Computed values

Task: estimate the r2SCAN+rVV10 result for O/RuAl(110) with 4.0 O atoms nm⁻² adsorbed on the originally clean surface (1.00 nm² cell) (remark: r2SCAN+rVV10's magnetism here may be an artefact; this coverage is unstable against its neighbours, or a lower structure was missed).
Answer: average Bader charge, before surface modification, on surface Al atoms that receive 1 added O 1.72 e, avg. Bader partial charge, surface Al carrying 1 added O, after modification 2.14 e, initial mean bond distance to back-bonded Ru neighbours, intact bonds, for surface Al that takes up 1 added O 2.574 Å and ⟨d(Al–Ru)⟩ of the intact back bonds after modification for surface Al bonded to 1 of the added O atoms 2.589 Å

Q: What does r²SCAN give for W in Im-3m (in tension along [110], other stresses relaxed)?
A: The interatomic distance for the most elongated W–W neighbor pair under 12.5% tensile strain is 2.956 Å, the interatomic distance for the most elongated W–W neighbor pair under 15% tensile strain is 2.999 Å, the interatomic distance for the most elongated W–W neighbor pair under 17.5% tensile strain is 3.044 Å and the interatomic distance for the most elongated W–W neighbor pair under 20% tensile strain is 3.089 Å.

Task: estimate the RPBE//rev-vdW-DF2 result for CH$_{3}$CH(CH$_{2}$)CH$_{3}$/RhAl(110), Al/Rh-terminated surface (1.01 nm² cell) (remark: not checked against measurements).
Answer: mean energy of formation per adsorbate from CH$_{4}$(g) and H$_{2}$(g) at 1.0 per nm² 3.58 eV, mean energy of formation per adsorbate from CH$_{4}$(g) and H$_{2}$(g) at 3.0 per nm² 3.65 eV, mean energy of formation per adsorbate from CH$_{4}$(g) and H$_{2}$(g) at 4.0 per nm² 3.74 eV, mean energy of formation per adsorbate from CH$_{4}$(g) and H$_{2}$(g) at 4.9 per nm² 4.25 eV and mean energy of formation per adsorbate from CH$_{4}$(g) and H$_{2}$(g) at 5.9 per nm² 4.99 eV

Q: What does PBEsol ΔSCF on r2SCAN+rVV10 geometries give for a C atom (bonded to 3 C and La; one of 3 alike) of intact adsorbed La(iPrCp)3 on α-cristobalite SiO$_{2}$(101) surface with 4.9 single silanol groups per nm² (coverage 0.61 per nm²) (remark: not checked against measurements; less sure, as electrons probably drifted into a level that the hole pulls down)?
A: The core-level C 1s binding-energy shift (relative to C bonded to 3 C and La in gaseous La(iPrCp)3) is -0.38 eV.

Q: What does GGA-PBEsol give for a 180° domain wall on the (100) plane of Pca2_1 ZrO$_{2}$ (with the tetragonal pattern reversed and the polar layers in register, at +2% biaxial strain across the polar axis) (remark: not checked against measurements)?
A: The DW energy is 312.7 mJ/m², the domain-wall migration barrier for a one-step move of the whole wall, oxygen crossing the cation plane is 13.9 mJ/m² and the polarization step across the DW, with oxygen crossing the cation plane is 139.0 μC/cm².

Q: What does binary-encounter-Bethe (BEB) theory on Hartree-Fock orbitals with an ωB97M-V threshold give for gaseous BMe2(NMe2) (name: (dimethylamino)dimethylborane) (remark: not checked against measurements)?
A: The ionization rate constant K$_{iz}$ for Maxwellian electrons at T$_{e}$ = 2 eV is 3.1e-16 m³/s, the ionization rate constant K$_{iz}$ for Maxwellian electrons at T$_{e}$ = 3 eV is 2.5e-15 m³/s, the ionization rate constant K$_{iz}$ for Maxwellian electrons at T$_{e}$ = 5 eV is 1.8e-14 m³/s and the ionization rate constant K$_{iz}$ for Maxwellian electrons at T$_{e}$ = 10 eV is 9.9e-14 m³/s.

Q: What does PBE0-D3(BJ)//ωB97X-D3(BJ) give for the gas-phase dissociative electron attachment e⁻ + PdCp → Pd + Cp⁻ (remark: not checked against measurements; a structure keeps a stray imaginary mode)?
A: The thermochemical reaction threshold ΔE(0 K) is 0.13 eV.

Q: What does B2GP-PLYP-D3(BJ)//ωB97X-D3(BJ) give for the dissociative attachment process e + IrF$_{2}$ → F⁻ + IrF in the gas phase (remark: not checked against measurements)?
A: The thermochemical reaction threshold ΔE(0 K) is 1.47 eV.

Q: What does HSE06 on r2SCAN geometries give for a Zn atom (bonded to 4 O; 3.98 Å from the defect) at an O vacancy holding two H (charge +2; as one H on metal and a hydroxyl; the missing O was bonded to 1 In and 3 Zn; nearest metals Zn at 2.0 Å, Zn at 2.3 Å, Zn at 2.4 Å, In at 2.4 Å and Zn at 3.2 Å) in a-InZnO (In:Zn = 1:3) (remark: such values missed their lab check; a learned potential made the glass)?
A: The electric quadrupole interaction constant C_Q(⁶⁷Zn) is -22.6 MHz.

Q: What does GGA-PBEsol give for wurtzite GaN with Ca on 33.3% of the cation sites and Nb on 16.7% of the cation sites (stress-free, one quasi-random Ga24Ca16Nb8N48 cell, single domain) (remark: the same calculation in r2SCAN+rVV10 missed its lab check; uncertain, as one strain is very soft; functionals disagree widely)?
A: The piezo coefficient d33 is 21.8 pm/V.

Q: What does RPBE//rev-vdW-DF2 give for SiH$_{3}$CH$_{2}$CHCH$_{2}$ on the Ni/Si-terminated NiSi(010) surface (b < a < c setting) (remark: the same calculation in rev-vdW-DF2 missed its lab check on binding energies)?
A: The G$_{ads}$ (harmonic), 10 Pa, 200 °C is 0.13 eV, the G$_{ads}$ (harmonic), 10 Pa, 300 °C is 0.45 eV and the G$_{ads}$ (harmonic), 10 Pa, 400 °C is 0.77 eV.

Task: estimate the r²SCAN result for interstitial H at the Al$_{3}$Sc(111)/Ru(0001) coincidence interface (most stable site, one solute atom per 0.87 nm², matched at 3:13 surface cells, rotated by 16.1°, Ru strained by 2.7% and 2.7%) (remark: an idealized interface, with no sites tried inside the Ru).
Answer: shortest H–Ru interatomic distance involving the solute 1.80 Å, shortest H–Al interatomic distance involving the solute 2.12 Å, shortest H–Sc interatomic distance involving the solute 2.20 Å, net Bader charge of the H solute -0.39 e and atomic volume of the H solute (Voronoi) 8.7 Å³

Q: What does optB88-vdW//rev-vdW-DF2 give for CH$_{3}$C(CH$_{2}$)N(ads) on Ni(111) (remark: the same calculation in rev-vdW-DF2 missed its lab check)?
A: The ΔE$_{form}$ with CH$_{4}$, NH$_{3}$ and H$_{2}$ gases as the energy reference is 2.38 eV.

Q: What does r2SCAN+rVV10 give for tricarbonyl(trimethylenemethane)ruthenium adsorbed on a full inhibitor layer of acetic acid (bound by AcOH → C2H3O2* + ½ H2; 7.6 per nm²), less one molecule per cell, on clean (0001) surface of ruthenium (1.57 nm² cell) (remark: the inhibitors move aside, over an unknown barrier)?
A: The d$_{min}$(C_molecule–H_inhibitor) is 2.66 Å, the vertical distance of the precursor's Ru above the undisturbed layer's highest heavy atom is 2.7 Å and the total Bader charge of the adsorbed molecule is -0.02 e.

Task: estimate the a collision-limit estimate on PBE0-D3(BJ) result for the gas-phase reaction BH3(OH2) → BH3 + H2O (remark: not checked against measurements).
Answer: upper bound on log10(k∞/s⁻¹) at 200 °C 10.1, upper bound on log10(k∞/s⁻¹) at 300 °C 11.2 and upper bound on log10(k∞/s⁻¹) at 400 °C 12.0

Task: estimate the HSE06 result for indium-vacancy-assisted migration of indium-site calcium in bixbyite indium(III) oxide (path: the lowest for long-range travel, charge -4) (remark: the pair may not be bound; not checked against measurements).
Answer: migration barrier 2.18 eV

Task: estimate the LAK on r2SCAN geometries result for an In atom (with a share of the trapped electrons; neighbours O at 2.09, 2.23, 2.31 and 2.59 Å; nearest metal Zn at 2.50 Å; 4.33 Å from the defect) at interstitial H (charge -1; as a hydroxyl; nearest metals Ga at 2.5 Å, Zn at 2.6 Å, Ga at 2.6 Å, In at 2.8 Å and Ga at 3.0 Å) in non-crystalline InGaZnO$_{4}$ formed by cooling at 270 kelvin per picosecond (remark: such values missed their lab check, which had only other elements; a learned potential made the glass; metals trap two of the electrons, and in HSE06 such forms are almost never as stable as charge +1; includes a lasting rearrangement of the glass).
Answer: C_Q (e²qQ/h) of ¹¹⁵In -478 MHz and electric-field-gradient (EFG) asymmetry η 0.18

Q: What does HISS give for V_N near the interface of SiO$_{2}$ and Si$_{3}$N$_{4}$, with SiO$_{2}$ on top (3.1 Å into the amorphous Si3N4 from interface 1, at a site bonded to 3 Si) (remark: one site in one model; the glass itself may hold the carrier; the same calculation in HSE06 missed its lab check)?
A: The trap energy E$_{T}$ − E$_{V}$ for the +3/+1 transition, with respect to the a-Si$_{3}$N$_{4}$ valence band is 0.86 eV.

Task: estimate the rev-vdW-DF2//r2SCAN+rVV10 result for the etch step (*Si)2SiBr2 + HBr(g) → (*Si)SiBr3 + *SiH (HBr breaking the Si-Si back bond; once the site has reacted with 1 Br2) on mono-Br-terminated Si(100)-(2×1) (one Br bonded to each dimer atom) (1.18 nm² cell) (remark: not checked against measurements; includes the strain of a crowded layer; one ligand starts as a bridge to another atom; other bonds change too).
Answer: reaction energy relative to the separated reactants -1.67 eV

Q: What does r2SCAN+rVV10//rev-vdW-DF2 give for the reaction W(OH)* + H* → W* + H$_{2}$O* on Si-terminated tetragonal WSi$_{2}$(112) (remark: the same calculation in rev-vdW-DF2 missed its lab check; the saddle is only one stage's, and another may be higher; DFT didn't follow the whole path)?
A: The activation barrier from reactants adsorbed at infinite separation is 2.63 eV.

Q: What does PBE0-D3(BJ) give for the gas-phase reaction Zr(NiPr2)4 → Zr(NiPr2)3 + NiPr2 (remark: not checked against measurements; the functionals disagree widely)?
A: The BDE_298 is 318.5 kJ/mol and the ΔS(298 K, 1 bar) for the reaction is 242 J/(mol K).

Q: What does RPBE//rev-vdW-DF2 give for the reaction CCHCHCHC* → CCHCCHC* + H* on Co(0001) (remark: not checked against measurements)?
A: The ΔE$_{rxn}$ (species adsorbed separately) is 1.01 eV.

Q: What does GGA-PBEsol give for m-phase HfO$_{2}$ (space group P21/c) with 12.5% Si on the cation sublattice in a clustered, adjacent-site configuration (stress-free, Hf28Si4O64 cell) (remark: the monoclinic phase is strongly distorted)?
A: The mean static relative permittivity at constant strain is 20.5, the lowest principal static dielectric constant at constant strain is 16.1, the intermediate principal value of the clamped static dielectric tensor is 18.8 and the maximum principal static dielectric constant, strain-clamped is 26.6.

Q: What does ωB97M-V/SMD//B3LYP-D4 give for the aqueous NbO(OH)2-ONbO(OH)2 + H2O2 reaction (Nb–O cleaved, etchant O–O bond preserved, Nb2O5 cluster model) (3 further explicit waters, etchant at 1 mol/L, a path on which the metal first binds the new group) (remark: this method missed its lab check; the metal has fewer neighbors than in many solids, so may react far more easily than its film; the metal may hold too few waters; ωB97M-V's barriers on metals are below measured ones; forms with a further bridge, which can be much lower, were left out)?
A: The maximum Gibbs energy rise from the reactants or any minimum to a later transition state at 25 °C is 8.4 kJ/mol and the log10 of the Eyring rate constant per bond (s⁻¹) at 25 °C and 1 M etchant is 11.3.

Q: What does HSE06 (partly with r2SCAN force constants) + T-matrix and Boltzmann transport give for interstitial B in 4H-SiC in P63mc (4H polytype, charge +1, no free-carrier scattering, 1e20 defects/cm³, averaged over directions) (remark: the same calculation in r2SCAN missed its lab check on dopants that give free carriers; the defect's scattering is probably a little low; from a small supercell, whose images affect the defect strongly)?
A: The relative reduction in κ$_{ph}$ (300 K) is 39 % and the additional thermal resistivity at 300 K is 1.4 m K/kW.

Q: What does r2SCAN+rVV10 with spin–orbit coupling give for C_Sn in free-standing monolayer 1T-SnS$_{2}$ (remark: one charge is never the lowest in HSE06 (negative U); such values missed their lab check)?
A: The transition level ε(2+/+) measured from the VBM is 0.61 eV, the transition level ε(2+/+) measured down from the CBM is 1.35 eV, the CTL (+2/+1) w.r.t. vacuum is -6.50 eV, the transition level ε(+/0) measured from the VBM is 0.13 eV, the transition level ε(+/0) measured down from the CBM is 1.82 eV and the CTL (+1/0) w.r.t. vacuum is -6.98 eV.

Task: estimate the GGA-PBEsol result for B solute at the Σ5(210)[001] STGB in fcc Cu (one solute atom per 0.86 nm²) (remark: only its sign in r2SCAN was checked against measurements).
Answer: Rice-Wang ΔW$_{sep}$ per solute, most favorable free-surface site on either side of the fracture (< 0 embrittling) 0.59 eV

Q: What does B2GP-PLYP-D3(BJ)//ωB97X-D3(BJ) give for the gas-phase dissociative electron attachment e⁻ + Co(MeCp)H → Co(MeCp) + H⁻ (remark: not checked against measurements)?
A: The thermochemical reaction threshold ΔE(0 K) is 2.16 eV.

Task: estimate the LAK with a full core hole on r2SCAN geometries result for an O atom (neighbours Ga at 1.90 Å (which has 5 O), Ga at 1.93 Å (5 O), Zn at 1.95 Å (4 O), In at 2.28 Å (6 O)) in amorphous In-Ga-Zn oxide (In:Ga:Zn = 4:2:3) (defect-free, quenched sample 1, 1 eV broadening, energy scale calibrated to ZnO's measured peak) (remark: such values missed their lab check; a learned potential made the glass).
Answer: X-ray absorption onset E$_{onset}$ at the O K edge (0.25 Mb criterion) 532.74 eV, normalized first moment of the O K-edge XAS spectrum over 528–548 eV 538.78 eV, 1st peak energy in O K-XANES (of 2 peaks) 534.7 eV and energy of the 2nd of 2 peaks in the O K-edge XANES 538.5 eV

Q: What does PBE0-D3(BJ) give for the gas-phase reaction HfCl2(NH2)2 → HfCl2(NH2) + NH2?
A: The Hf-N internuclear distance to the outgoing ligand in the undissociated reactant is 1.999 Å, the sum of Wiberg-Mayer bond orders to the leaving ligand is 1.11, the relaxed force constant of the breaking bond is 353 N/m, the QTAIM charge of the leaving ligand in the reactant is -0.57 e and the electronic bond dissociation energy without fragment relaxation is 468 kJ/mol.

Q: What does rev-vdW-DF2 give for scission of surface-bound CHC into surface-bound CH and a carbon adatom on the Al termination of Al$_{3}$Ti(110) (remark: not checked against measurements)?
A: The ΔE$_{rxn}$ (species adsorbed separately) is 0.39 eV.

Task: estimate the r²SCAN result for the (32-54) twin boundary in WC-type MoP (remark: not checked against measurements).
Answer: grain boundary energy 1.841 J/m^2 and ΔV/A 0.29 Å